Calculated properties

We ran PBE0-D3(BJ) on gaseous TaCl5(py) (py: pyridine) and found that its permanent dipole moment is 6.81 D, its orbital energy of the HOMO is -8.29 eV, its calculated E_gap (HOMO-LUMO) is 5.09 eV, its E_ZPE is 258.1 kJ mol⁻¹, its standard-state entropy at 298 K is 508 J/(mol K) and its harmonic wavenumber of the most intense infrared absorption is 353 1/cm. When vacancy-mediated cobalt diffusion in V2N (P-31m, No. 162) (substituting for V, as a complex with a vacant V site) is calculated with PBEsol on r2SCAN geometries (remark: the same calculation in r2SCAN missed its lab check; a lower path may be missing), the Q at fixed vacancy concentration is 2.26 eV. When Al(C2H5)Br* dissociation to Al(C2H5)* + Br* on the Al3Sc(111) surface exposing both Al and Sc is calculated with rev-vdW-DF2, the breaking Al-Br bond distance at the TS is 3.30 Å, the ν‡ (magnitude of the imaginary frequency, fixed slab) is 27 1/cm, the net Bader charge on the adsorbate in the activated complex is -0.38 e and the ZPE(TS) − ZPE(reactant state) is -0.01 eV. We ran rev-vdW-DF2 on *CH3CH2CH2CH → *CH3CH2CH2C + *H on CoSi2(111) (Si-terminated) (remark: this method missed its lab check) and found that its forward activation barrier from the adsorbed reactant is 1.37 eV. When an O atom (neighbours In at 2.06 Å (which has 6 O), In at 2.14 Å (5 O), In at 2.16 Å (6 O), In at 2.42 Å (6 O)) in low-density amorphous InGaZnO4 (5.53 g/cm³) (defect-free, melt-quenched sample 4) is calculated with r2SCAN ΔSCF (remark: not checked against measurements; a learned potential made the glass), the O 1s BE shift vs. mean O BE of the defect-free film is -0.32 eV. When the gas-phase dissociative electron attachment e⁻ + FeCp2 → FeCp + Cp⁻ is calculated with B2GP-PLYP-D3(BJ)//ωB97X-D3(BJ) (remark: not checked against measurements; a ground state's spin is unsure), the thermochemical threshold at 0 K is 2.91 eV. We ran PBE0-D3(BJ)/SMD//B3LYP-D4 on the aqueous Sn(OH)3-OSn(OH)3 + H2O2 reaction (Sn–O cleaved, etchant O–O bond preserved, SnO2 cluster model) (microsolvated by 3 extra waters, 1 mol/L etchant, metal binds the entering ligand first) (remark: this method missed its lab check; includes the metal's uptake of water; the metal may hold too few waters; forms with a further bridge, which can be much lower, were left out) and found that its relative Gibbs energy of the pre-reactive complex (25 °C, separated reactants as zero) is -63.5 kJ mol⁻¹, its ΔG‡(TS1) vs. separated reactants (Sn–O formation, 25 °C) is -28.8 kJ mol⁻¹, its relative free energy ΔG of IM1 at 25 °C (bond still intact, new ligand other than water at the metal centre, separated reactants taken as zero) is -57.7 kJ mol⁻¹, its ΔG(separated reactants → TS2) at 25 °C (H transfer) is -41.1 kJ mol⁻¹, its Gibbs energy of the 2nd intermediate with respect to the infinitely separated reactants at 25 °C (bond retained, new group other than water coordinated to the metal) is -55.8 kJ mol⁻¹ and its ΔG(separated reactants → Sn-O cleavage TS3) at 25 °C is -17.2 kJ mol⁻¹. When an adlayer of N(CH3)2 on Al/Co-terminated CoAl(110) (0.91 nm² cell) is calculated with rev-vdW-DF2 (remark: the program warned about an electronic state), the electron work function at a surface coverage of 5.5 nm⁻² is 3.53 eV and the average Bader charge per adsorbate at a coverage of 5.5 nm⁻² is -0.72 e. When the gas-phase dissociation Sn(OH)(dmamp)⁺ → Sn(dmamp)⁺ + OH (dmamp: 1-dimethylamino-2-methyl-2-propoxo) is calculated with ωB97M-V//ωB97X-D3(BJ) (remark: not checked against measurements), the dissociation energy D_0 is 1.73 eV. When polar orthorhombic (Pca21) Hf0.5Zr0.5O2 with Ti on 6.25% of the cation sites ((111) film, equibiaxial strain +3%, one SQS realization, cell contents Hf15Zr15Ti2O64) is calculated with r2SCAN+rVV10, the mass density is 7.787 g cm⁻³ and the effective phonon frequency of the polar modes is 239 1/cm. We ran r2SCAN+rVV10 on the 6-cation-layer rutile (P42/mnm) TiO2(101) slab in vacuum (2×1 supercell, 5 H2O adsorbed on each surface per 50 Å² cell) (remark: not checked against measurements; some molecules are loosely bound and turn easily; sensitive to the arrangement of H) and found that its mean bond distance from O to its 2 nearest-neighbor cations at the surface where the vacuum level is lower is 1.86 Å, its mean net Bader charge of O with 2 nearest-neighbor cations at the face with the lower E_vac is -1.14 e, its mean bond distance from O to its 3 nearest-neighbor cations at the surface where the vacuum level is lower is 1.98 Å, its mean net Bader charge of O with 3 nearest-neighbor cations at the face with the lower E_vac is -1.19 e, its average bond length of OH bonded to 1 cation on the surface with the lower vacuum level is 1.99 Å and its average OH Bader charge on the termination with the lower vacuum level (species bound to 1 cation) is -0.64 e. When the reaction O-[C4H12NSi]* + Mo(NMe2)4 → O-Mo(NMe2)3* + [C4H12NSi]NMe2 (Mo(NMe2)4 = tetrakis(dimethylamido)molybdenum) at a full inhibitor layer of bis(dimethylamino)dimethylsilane (bound by SiMe2(NMe2)2 + H* → SiC4H12N* + C2H7N; 1.8 per nm²) on a-Al2O3 with an OH site density of 7.2 sites/nm² (A = 1.11 nm² per cell) is calculated with HSE06-D3(BJ)//r2SCAN+rVV10 (remark: not checked against measurements; its electronic state is in doubt; one patch of a glass that a learned potential made; the slab has a lower form), the final-state energy with products adsorbed, relative to reactants at infinite separation is 1.54 eV.